{"compound": "NH₂(a) + O(a) → NH(a) + OH(a) step at the silicon-terminated (011) plane of PtSi (indexed with b < a < c)", "method": "rev-vdW-DF2", "remark": "not checked against measurements; the surface itself rearranges", "ΔE_rxn (species adsorbed separately) [eV]": 0.33}
{"compound": "decomposition of the PO adsorbate to O and P adatoms on iridium (211)", "method": "optB88-vdW//rev-vdW-DF2", "remark": "not checked against measurements", "ΔE_rxn (species adsorbed separately) [eV]": -0.41}
{"compound": "H-terminated Si(100)-(2×1), one H per surface dimer atom", "system": "reaction Hf(MeCp)2Me2 → Hf(MeCp)2Me* + Me* (opening one of the surface's Si-Si bonds; Hf(MeCp)2Me2 = dimethylbis(methylcyclopentadienyl)hafnium), surface cell area 1.18 nm²", "method": "r2SCAN+rVV10", "remark": "not checked against measurements; a structure isn't fully relaxed", "final-state energy with products adsorbed, relative to reactants at infinite separation [eV]": -0.33}
{"compound": "clean tungsten (110) surface", "system": "reaction [S]* + Mo(NtBu)2(NMe2)2 → NMe2* + [S]Mo(NtBu)2(NMe2)* (Mo(NtBu)2(NMe2)2 = bis(tert-butylimido)bis(dimethylamido)molybdenum) at a full inhibitor layer of butanethiol (bound by BuSH → C4H9* + S* + ½ H2; 2.7 per nm²), surface cell area 1.48 nm²", "method": "rev-vdW-DF2//r2SCAN+rVV10", "remark": "not checked against measurements; the separated products may be too high", "reaction energy from the separated reactants to the separated products [eV]": 3.56}
{"compound": "breakdown of CH₃NC(CH₃)(O)NCH₃ already adsorbed on nickel (111) into CH₃NC(CH₃)O* and CH₃N*", "method": "r2SCAN+rVV10//rev-vdW-DF2", "remark": "not checked against measurements", "ΔE_rxn (species adsorbed separately) [eV]": -1.61}
{"compound": "borophosphosilicate glass (BPSG) with 3 B and 2 P atoms per 14 Si atoms (Si₂₈B₆P₄O₇₅ cell)", "system": "reaction P=O + H2O → P(OH)-OH of one molecule with one P=O bond, at one 1.45 Å bond picked as typical, with the attacked P bonded to O at 1.45, O at 1.57, O at 1.57 and O at 1.58 Å, and the double bond's O to P at 1.45 Å, the 2nd of 2 such", "method": "r2SCAN on r2SCAN+rVV10 geometries", "remark": "the same calculation in r2SCAN+rVV10 missed its lab check on reaction energies; the glass is a bond-switching model", "ΔE_rxn (vs. free molecule + empty glass, negative = favourable) [eV]": 0.17}
{"compound": "decomposition of chemisorbed or physisorbed CH₃CH₂CH₂CH₃ to surface-bound CH₃CH₂CH₂CH₂ and H on Al/Rh-terminated RhAl(110)", "method": "RPBE//rev-vdW-DF2", "remark": "not checked against measurements", "ΔE_rxn (species adsorbed separately) [eV]": 0.52}
{"compound": "reaction AlCl₃* + ScCl₃* → AlCl₄* + ScCl₂* on the Al/Sc-terminated Al₃Sc(111) surface", "method": "r2SCAN+rVV10//rev-vdW-DF2", "remark": "this method puts whole depositions too far uphill", "ΔE_rxn (species adsorbed separately) [eV]": 1.32}
{"compound": "surface scission of the Ni–CH₃N(CH₂)CH₂CH₂N(CH₃)CH₃ bond, Ni(CH₃N(CH₂)CH₂CH₂N(CH₃)CH₃)* → Ni* + CH₃N(CH₂)CH₂CH₂N(CH₃)CH₃*, on NiSi(111) with mixed Ni/Si termination", "method": "RPBE//rev-vdW-DF2", "remark": "this method puts whole depositions too far uphill", "ΔE_rxn (species adsorbed separately) [eV]": 0.69}
{"compound": "silicon-rich hydrogenated amorphous silicon nitride (SiN:H) with 13% H (modelled as Si52N56H16)", "system": "reaction Si-N + HF → Si-F + H-N of one molecule with one Si-N bond, at one 1.71 Å bond picked as typical, with the attacked Si bonded to 1 H and 3 N, and the leaving N to 3 Si at angles of 115° and 118° to the bond", "method": "r2SCAN+rVV10", "remark": "this method missed its lab check on reaction energies; the glass is a bond-switching model; the attacked bond doesn't fully break", "ΔE_rxn (vs. free molecule + empty glass, negative = favourable) [eV]": 0.76}
{"compound": "Si0.5Ge0.5(100)-(2×1), with one H on each dimer atom", "system": "etch step H(g) → H (on the site's own Si), with the surface's Ge-Si (the named bond) parted (the first reaction of H• near the Si-Ge back bond of (*Ge)2SiH2; once the site has reacted with 1 H2), at a site where one Si atom starts bonded to H at 1.49, H at 1.49, Ge at 2.38, Ge at 2.38 Å, 1.22 nm² cell", "method": "HSE06-D3(BJ)//r2SCAN+rVV10 with a CCSD(T) cluster correction", "remark": "not checked against measurements; one random arrangement of the alloy", "ΔE_rxn (separated reactants → product) [eV]": -1.18}
{"compound": "amorphous Si3N4 with 4.3 NH2 and 4.3 NH per nm²", "system": "reaction [C2H3O2]* + MoOF4 → F* + [C2H3O2]MoOF3 at a full inhibitor layer of acetic acid (bound by AcOH + NH2* → C2H3O2* + NH3; 4.3 per nm²), less one molecule per cell,, 1.16 nm² cell", "method": "optB88-vdW//r2SCAN+rVV10", "remark": "not checked against measurements; its edge-sharing tetrahedra may be unusually reactive; one patch of a glass that a learned potential made; the slab has a lower form", "final-state energy with products adsorbed, relative to reactants at infinite separation [eV]": -1.16, "reaction energy from the separated reactants to the separated products [eV]": -0.25}